## Mg2CdTeO6 [R3], neutral Mg vacancy (site 2 of 2), 40-atom cell
PBEsol+D3(BJ) results
net magnetic moment of the simulation cell (spin only): 1.992 μ_B
maximum local spin moment: 0.150 μ_B

## La8Rh3Co [R-3m]
r2SCAN results
lattice parameter along the a axis: 8.442 Å
unit-cell parameter c: 18.40 Å

## zirconium ruthenium telluride Zr6RuTe2 [P31m], Se_Te defect, 1-in-6 replacement
HSE06 results
energy of substitution: -0.4 eV

## YZrZn2 intermetallic [Fm-3m], (110) facet, 4.8-Å-thick slab
PBEsol results
E_vac − EF: 3.1 eV

## BaIrIn2 [R3m], (11-20) surface, 9.3 Å film
r²SCAN+SOC results
N(E) within ~0.2 eV of EF: 0.770 states/eV per atom

## scandium zirconium selenide ScZr4Se8 [R-3m], neutral Sc_i defect, calculated in a cell of 26 atoms
HSE12s results
N(E) within ~0.4 eV of EF: 0.397 states/eV per atom

## SnZnS2 [Cm], sheet, 2 layers
rVV10 results
CBM effective mass: 0.42 mₑ

## CaHfNi2 [P4/mmm], (110) surface, 4.5 Å film
PET-OMat-S (machine-learned potential) results
surface energy per unit area: 1.0 J/m²

## beryllium cadmium zinc telluride BeCdZnTe3 [P3m1]
PBEsol results
direction-averaged hole mass mh (harmonic mean): 0.251 mₑ
Hill-averaged shear modulus GH: 21.83 GPa
isotropic Young's modulus in the Voigt–Reuss–Hill (VRH) scheme: 56.95 GPa
stiffness matrix element C11: 77.98 GPa
stiffness matrix element C12: 31.62 GPa

## potassium calcium tin oxide K2CaSnO4 [P2/m], neutral K_Ca defect, 32-atom supercell, elemental reference states
PBEsol results
ΔEf: 5.6 eV

## palladium tin selenide PdSnSe4, neutral V_Sn defect in a sheet, calculated in a cell of 36 atoms
r2SCAN results
thickness d from the bottommost to the topmost atom: 3.229 Å
average nearest-neighbor outward relaxation at the defect site: -0.428 Å
maximum atomic displacement in the host lattice: 1.312 Å

## lanthanum rhodium germanide LaRhGe [I41md], (100) facet, 8.7-Å-thick slab
HSE06 results
remark: doubtful: it includes the strain energy of another functional's geometry
surface energy per unit area: 1.2 J/m²

## Pt3Se4Te2 [Cm], two-dimensional structure, layer count 1
vdW-DF3-opt2 results
remark: doubtful: it includes the strain energy of another functional's geometry
formation energy from the elements: -0.2 eV per atom

## AgInGa5 intermetallic [P4/mmm], Mg_Ag defect, 1-in-8 replacement
HSE06 results
remark: doubtful
energy of substitution: -0.4 eV

## Hf2Fe3Sn intermetallic [P63/mmc]
MS-B86bl results
total magnetic moment per atom: 0.7 Bohr magnetons per atom

## Zr4NbZn5 intermetallic [P4/mmm], (110) facet, 9.5-Å-thick slab
HSE06 results
computed VBM–CBM gap: 0.0 eV